Computed values

Q: What does r2SCAN give for ZrVC₂ (P4/mmm)?
A: The bulk resistivity × MFP, directional mean is 10.44 10⁻¹⁶ Ω m², the ρλ figure of merit for basal-plane transport is 13.04 10⁻¹⁶ Ω m², the c-axis resistivity–mean free path product is 7.455 10⁻¹⁶ Ω m², the polycrystalline Poisson's ratio ν (Hill average) is 0.211, the longitudinal acoustic velocity (polycrystalline average) is 8.900 km/s and the S-wave velocity of the polycrystalline material is 5.388 km/s.

Q: What does r2SCAN give for IrCuAl₂ (P4/mmm)?
A: The bulk resistivity × MFP, directional mean is 13.11 10⁻¹⁶ Ω m², the ρλ figure of merit for basal-plane transport is 17.46 10⁻¹⁶ Ω m², the c-axis resistivity–mean free path product is 8.742 10⁻¹⁶ Ω m², the polycrystalline Poisson's ratio ν (Hill average) is 0.289, the longitudinal acoustic velocity (polycrystalline average) is 5.590 km/s and the S-wave velocity of the polycrystalline material is 3.043 km/s.